Fe2AsPTe2 [P-1] by HSEsol => theoretical band gap 1.72 eV
rhodium antimonide Rh2Sb [Fm-3m] by HSEsol => theoretical band gap 0.00 eV